## monoclinic Mo₂Ni₆Rh intermetallic [C2/m]
r2SCAN results
bare plasma frequency ωpl: 3.37 eV
rms band velocity at the Fermi level: 2.97 ×10⁵ m/s
ρλ: 14.2 ×10⁻¹⁶ Ω m²
smallest principal plasma frequency: 2.94 eV
largest principal value of ωp: 3.77 eV
ρ × λ (best axis): 11.7 ×10⁻¹⁶ Ω m²

## tetragonal strontium iridium platinum arsenide Sr₂IrPt₃As₄ [P4̄m2]
r2SCAN results
bare plasma frequency ωpl: 3.78 eV
rms band velocity at the Fermi level: 4.06 ×10⁵ m/s
ρλ: 16.1 ×10⁻¹⁶ Ω m²
smallest principal plasma frequency: 2.43 eV
largest principal value of ωp: 4.30 eV
ρ × λ (best axis): 12.2 ×10⁻¹⁶ Ω m²

## FeCo2 [P2/m]
r2SCAN results
bare plasma frequency ωpl: 7.12 eV
rms band velocity at the Fermi level: 5.59 ×10⁵ m/s
ρλ: 7.49 ×10⁻¹⁶ Ω m²
smallest principal plasma frequency: 6.93 eV
largest principal value of ωp: 7.42 eV
ρ × λ (best axis): 6.56 ×10⁻¹⁶ Ω m²

## monoclinic zirconium nitride Zr₈N₇ [C2/m]
r2SCAN results
bare plasma frequency ωpl: 3.75 eV
rms band velocity at the Fermi level: 4.85 ×10⁵ m/s
ρλ: 18.5 ×10⁻¹⁶ Ω m²
smallest principal plasma frequency: 3.41 eV
largest principal value of ωp: 3.97 eV
ρ × λ (best axis): 16.4 ×10⁻¹⁶ Ω m²

## tetragonal rhodium gallium germanide Rh₄Ga₃Ge [P4/mmm]
r2SCAN results
bare plasma frequency ωpl: 5.12 eV
rms band velocity at the Fermi level: 6.29 ×10⁵ m/s
ρλ: 12.9 ×10⁻¹⁶ Ω m²
smallest principal plasma frequency: 4.39 eV
largest principal value of ωp: 6.33 eV
ρ × λ (best axis): 8.30 ×10⁻¹⁶ Ω m²

## tetragonal CaAgAu₂ intermetallic [P4/mmm]
r2SCAN results
bare plasma frequency ωpl: 5.92 eV
rms band velocity at the Fermi level: 10.2 ×10⁵ m/s
ρλ: 15.0 ×10⁻¹⁶ Ω m²
smallest principal plasma frequency: 5.74 eV
largest principal value of ωp: 6.26 eV
ρ × λ (best axis): 13.5 ×10⁻¹⁶ Ω m²

## orthorhombic strontium scandium telluride SrSc₄Te₆ [Cmcm]
r2SCAN+rVV10 results
bare plasma frequency ωpl: 2.19 eV
rms band velocity at the Fermi level: 3.22 ×10⁵ m/s
ρλ: 35.2 ×10⁻¹⁶ Ω m²
smallest principal plasma frequency: 0.67 eV
largest principal value of ωp: 2.76 eV
ρ × λ (best axis): 23.4 ×10⁻¹⁶ Ω m²

## BaSrCa4 [P2/m]
r2SCAN results
bare plasma frequency ωpl: 1.26 eV
rms band velocity at the Fermi level: 1.92 ×10⁵ m/s
ρλ: 67.7 ×10⁻¹⁶ Ω m²
smallest principal plasma frequency: 1.12 eV
largest principal value of ωp: 1.40 eV
ρ × λ (best axis): 58.0 ×10⁻¹⁶ Ω m²

## orthorhombic neodymium zinc germanide Nd₂Zn₃Ge₆ [Cmcm]
r2SCAN results
bare plasma frequency ωpl: 2.88 eV
rms band velocity at the Fermi level: 5.49 ×10⁵ m/s
ρλ: 35.9 ×10⁻¹⁶ Ω m²
smallest principal plasma frequency: 1.65 eV
largest principal value of ωp: 3.45 eV
ρ × λ (best axis): 26.6 ×10⁻¹⁶ Ω m²

## rhombohedral BaRh₃ intermetallic [R3̄m]
r2SCAN results
bare plasma frequency ωpl: 2.97 eV
rms band velocity at the Fermi level: 2.51 ×10⁵ m/s
ρλ: 15.7 ×10⁻¹⁶ Ω m²
smallest principal plasma frequency: 1.86 eV
largest principal value of ωp: 3.39 eV
ρ × λ (best axis): 12.5 ×10⁻¹⁶ Ω m²

## orthorhombic hafnium oxide Hf₄O [Fdd2]
r2SCAN results
bare plasma frequency ωpl: 3.04 eV
rms band velocity at the Fermi level: 4.00 ×10⁵ m/s
ρλ: 21.7 ×10⁻¹⁶ Ω m²
smallest principal plasma frequency: 2.43 eV
largest principal value of ωp: 3.74 eV
ρ × λ (best axis): 14.3 ×10⁻¹⁶ Ω m²

## tetragonal TaRhIrAl intermetallic [I4̄m2]
r2SCAN results
bare plasma frequency ωpl: 3.08 eV
rms band velocity at the Fermi level: 5.26 ×10⁵ m/s
ρλ: 29.5 ×10⁻¹⁶ Ω m²
smallest principal plasma frequency: 2.22 eV
largest principal value of ωp: 4.31 eV
ρ × λ (best axis): 16.4 ×10⁻¹⁶ Ω m²

## Ti5Rh6Cu [Immm]
r2SCAN results
bare plasma frequency ωpl: 3.36 eV
rms band velocity at the Fermi level: 2.94 ×10⁵ m/s
ρλ: 13.8 ×10⁻¹⁶ Ω m²
smallest principal plasma frequency: 1.99 eV
largest principal value of ωp: 5.05 eV
ρ × λ (best axis): 6.27 ×10⁻¹⁶ Ω m²

## monoclinic calcium nickel antimonide Ca₃NiSb₃ [C2/m]
r2SCAN+rVV10 results
bare plasma frequency ωpl: 2.39 eV
rms band velocity at the Fermi level: 3.84 ×10⁵ m/s
ρλ: 35.2 ×10⁻¹⁶ Ω m²
smallest principal plasma frequency: 1.82 eV
largest principal value of ωp: 2.96 eV
ρ × λ (best axis): 24.7 ×10⁻¹⁶ Ω m²

## CsReBr6 [C2/c]
r2SCAN+rVV10 results
bare plasma frequency ωpl: 0.86 eV
rms band velocity at the Fermi level: 1.40 ×10⁵ m/s
ρλ: 100 ×10⁻¹⁶ Ω m²
smallest principal plasma frequency: 0.45 eV
largest principal value of ωp: 1.11 eV
ρ × λ (best axis): 59.5 ×10⁻¹⁶ Ω m²

## tetragonal holmium nickel phosphide HoNi₄P₂ [P4₂/mnm]
r2SCAN results
bare plasma frequency ωpl: 2.70 eV
rms band velocity at the Fermi level: 2.24 ×10⁵ m/s
ρλ: 16.8 ×10⁻¹⁶ Ω m²
smallest principal plasma frequency: 2.47 eV
largest principal value of ωp: 3.11 eV
ρ × λ (best axis): 13.1 ×10⁻¹⁶ Ω m²

## orthorhombic lanthanum rhodium palladium germanide La₃Rh₂Pd₂Ge₄ [Immm]
r2SCAN results
bare plasma frequency ωpl: 2.76 eV
rms band velocity at the Fermi level: 3.18 ×10⁵ m/s
ρλ: 22.8 ×10⁻¹⁶ Ω m²
smallest principal plasma frequency: 2.38 eV
largest principal value of ωp: 3.34 eV
ρ × λ (best axis): 14.7 ×10⁻¹⁶ Ω m²

## orthorhombic BaLaSn₂ intermetallic [Cmcm]
r2SCAN results
bare plasma frequency ωpl: 1.69 eV
rms band velocity at the Fermi level: 2.93 ×10⁵ m/s
ρλ: 55.6 ×10⁻¹⁶ Ω m²
smallest principal plasma frequency: 1.43 eV
largest principal value of ωp: 1.86 eV
ρ × λ (best axis): 48.0 ×10⁻¹⁶ Ω m²

## orthorhombic Pd₂Ag₅Al intermetallic [Pbam]
r2SCAN results
bare plasma frequency ωpl: 5.23 eV
rms band velocity at the Fermi level: 7.79 ×10⁵ m/s
ρλ: 15.1 ×10⁻¹⁶ Ω m²
smallest principal plasma frequency: 4.55 eV
largest principal value of ωp: 5.79 eV
ρ × λ (best axis): 12.8 ×10⁻¹⁶ Ω m²

## Fe3Co [P2/m]
r2SCAN results
bare plasma frequency ωpl: 6.25 eV
rms band velocity at the Fermi level: 7.29 ×10⁵ m/s
ρλ: 10.9 ×10⁻¹⁶ Ω m²
smallest principal plasma frequency: 5.94 eV
largest principal value of ωp: 6.49 eV
ρ × λ (best axis): 9.45 ×10⁻¹⁶ Ω m²

## SrHfAs2 [R-3m]
r2SCAN results
bare plasma frequency ωpl: 1.72 eV
rms band velocity at the Fermi level: 5.38 ×10⁵ m/s
ρλ: 91.1 ×10⁻¹⁶ Ω m²
smallest principal plasma frequency: 1.44 eV
largest principal value of ωp: 1.84 eV
ρ × λ (best axis): 81.6 ×10⁻¹⁶ Ω m²

## orthorhombic silver fluoride Ag₃F [Pmm2]
r2SCAN results
bare plasma frequency ωpl: 5.67 eV
rms band velocity at the Fermi level: 10.8 ×10⁵ m/s
ρλ: 17.1 ×10⁻¹⁶ Ω m²
smallest principal plasma frequency: 2.31 eV
largest principal value of ωp: 6.90 eV
ρ × λ (best axis): 11.9 ×10⁻¹⁶ Ω m²

## orthorhombic neodymium diantimonide (NdSb₂) [Cmce]
r2SCAN+rVV10 results
bare plasma frequency ωpl: 3.71 eV
rms band velocity at the Fermi level: 7.68 ×10⁵ m/s
ρλ: 31.9 ×10⁻¹⁶ Ω m²
smallest principal plasma frequency: 1.01 eV
largest principal value of ωp: 5.24 eV
ρ × λ (best axis): 17.3 ×10⁻¹⁶ Ω m²

## Sc6InBi [P4/mmm]
r2SCAN results
bare plasma frequency ωpl: 2.53 eV
rms band velocity at the Fermi level: 2.95 ×10⁵ m/s
ρλ: 25.3 ×10⁻¹⁶ Ω m²
smallest principal plasma frequency: 2.32 eV
largest principal value of ωp: 2.62 eV
ρ × λ (best axis): 23.0 ×10⁻¹⁶ Ω m²

## monoclinic palladium rhodium telluride PdRh₂Te₄ [C2/m]
r2SCAN results
bare plasma frequency ωpl: 3.65 eV
rms band velocity at the Fermi level: 5.09 ×10⁵ m/s
ρλ: 19.8 ×10⁻¹⁶ Ω m²
smallest principal plasma frequency: 2.84 eV
largest principal value of ωp: 4.05 eV
ρ × λ (best axis): 16.0 ×10⁻¹⁶ Ω m²

## rhombohedral YScAu₄Ga₂ intermetallic [R3̄m]
r2SCAN results
bare plasma frequency ωpl: 5.75 eV
rms band velocity at the Fermi level: 7.64 ×10⁵ m/s
ρλ: 12.0 ×10⁻¹⁶ Ω m²
smallest principal plasma frequency: 5.42 eV
largest principal value of ωp: 5.90 eV
ρ × λ (best axis): 11.5 ×10⁻¹⁶ Ω m²

## cubic gold bismuth antimonide AuBiSb [P2₁3]
r2SCAN+rVV10 results
bare plasma frequency ωpl: 4.80 eV
rms band velocity at the Fermi level: 7.56 ×10⁵ m/s
ρλ: 16.9 ×10⁻¹⁶ Ω m²

## cubic TaNi₄Pd intermetallic [F4̄3m]
r2SCAN results
bare plasma frequency ωpl: 3.35 eV
rms band velocity at the Fermi level: 3.17 ×10⁵ m/s
ρλ: 14.8 ×10⁻¹⁶ Ω m²
current spin polarisation P: -35 %

## tetragonal PdSbO₄ [I4₁md]
r2SCAN results
bare plasma frequency ωpl: 1.60 eV
rms band velocity at the Fermi level: 3.15 ×10⁵ m/s
ρλ: 61.8 ×10⁻¹⁶ Ω m²
smallest principal plasma frequency: 1.58 eV
largest principal value of ωp: 1.62 eV
ρ × λ (best axis): 56.8 ×10⁻¹⁶ Ω m²

## hexagonal barium palladium boride BaPd₄B [P6/mmm]
r2SCAN results
bare plasma frequency ωpl: 3.26 eV
rms band velocity at the Fermi level: 5.41 ×10⁵ m/s
ρλ: 26.7 ×10⁻¹⁶ Ω m²
smallest principal plasma frequency: 3.14 eV
largest principal value of ωp: 3.49 eV
ρ × λ (best axis): 24.2 ×10⁻¹⁶ Ω m²

## rhombohedral LaY₂Cu₂Al₇ intermetallic [R3̄m]
r2SCAN results
bare plasma frequency ωpl: 3.77 eV
rms band velocity at the Fermi level: 4.82 ×10⁵ m/s
ρλ: 18.5 ×10⁻¹⁶ Ω m²
smallest principal plasma frequency: 3.37 eV
largest principal value of ωp: 3.95 eV
ρ × λ (best axis): 16.7 ×10⁻¹⁶ Ω m²

## monoclinic Ca₈PdZn₂ intermetallic [C2/m]
r2SCAN results
bare plasma frequency ωpl: 2.71 eV
rms band velocity at the Fermi level: 2.87 ×10⁵ m/s
ρλ: 21.4 ×10⁻¹⁶ Ω m²
smallest principal plasma frequency: 2.52 eV
largest principal value of ωp: 2.88 eV
ρ × λ (best axis): 18.3 ×10⁻¹⁶ Ω m²